Computed values

Task: estimate the PET-OMAD-S (machine-learned potential) result for Ta3Ga [Pm-3n] (remark: without LO-TO splitting).
Answer: ω$_{max}$(Γ) 229 cm-1

Task: estimate the HSE06 result for Na$_{2}$Hf$_{3}$ZrN$_{6}$ [Cm].
Answer: theoretical bandgap 2.91 eV